When wolframite NiWO$_4$ is calculated with HSE06, on the structure from r²SCAN+U, of the electrons alone, at long wavelengths, the birefringence is 0.129 and the refractive index is 2.223.
When Ge2O3 (space group R-3c) is calculated with HSE06, of the electrons alone, at long wavelengths, the birefringence is 0.170 and the refractive index is 1.767.
When monoclinic TiNbVO$_6$ (space group Cm) is calculated with HSE06, on the structure from r²SCAN, of the electrons alone, at long wavelengths, the birefringence is 0.091 and the refractive index is 2.395.
When triclinic Sc$_6$Si$_{10}$O$_{29}$ (space group P-1) is calculated with r²SCAN, of the electrons alone, at long wavelengths, the birefringence is 0.061 and the refractive index is 1.777.
When monoclinic LiHoMgWN$_4$ (space group Pc) is calculated with r²SCAN, of the electrons alone, at long wavelengths, the birefringence is 0.127 and the refractive index is 2.289.
We ran r²SCAN, of the electrons alone, at long wavelengths on orthorhombic AcAlN$_2$ (space group P2$_1$2$_1$2$_1$) and found that its birefringence is 0.115 and its refractive index is 2.493.
When monoclinic NaBiS$_2$ (space group C2/c) is calculated with r²SCAN, of the electrons alone, at long wavelengths, the birefringence is 0.638 and the refractive index is 3.073.
We ran r²SCAN, of the electrons alone, at long wavelengths on monoclinic CsSn$_2$I$_5$ (space group C2/m) and found that its birefringence is 0.465 and its refractive index is 2.713.
We ran r²SCAN, of the electrons alone, at long wavelengths on Rb6BaSnNb6O21 (space group R3) and found that its birefringence is 0.071 and its refractive index is 2.208.
In the lab, LiI (Fm-3m) shows a refractive index of 1.96 (298 K, Eu-activated). When tetragonal LiI (space group P4/nmm) is calculated with r²SCAN, of the electrons alone, at long wavelengths, the birefringence is 0.036 and the refractive index is 1.767.
When Hf3ZrO8 (space group Pnnn) is calculated with r²SCAN, of the electrons alone, at long wavelengths, the birefringence is 0.114 and the refractive index is 2.195.
We ran r²SCANh, of the electrons alone, at long wavelengths on monoclinic Zn$_2$I$_5$Cl (space group C2/c) and found that its birefringence is 0.610 and its refractive index is 2.007.
When orthorhombic Rb$_2$AuAs (space group Cmcm) is calculated with r²SCAN, of the electrons alone, at long wavelengths, the birefringence is 0.627 and the refractive index is 2.473.
We ran r²SCAN, of the electrons alone, at long wavelengths on NaCuMgSiS4 (space group Pc) and found that its birefringence is 0.019 and its refractive index is 2.168.
When LiAgTiO3 (space group C2/c) is calculated with HSE06, of the electrons alone, at long wavelengths, the birefringence is 0.122 and the refractive index is 2.337.
In experiments on Bi2O3 (α (bismite), P21/c), the refractive index is 2.42 (at 589 nm). When HP-Bi$_2$O$_3$ is calculated with r²SCANh, of the electrons alone, at long wavelengths, the birefringence is 0.036 and the refractive index is 2.444.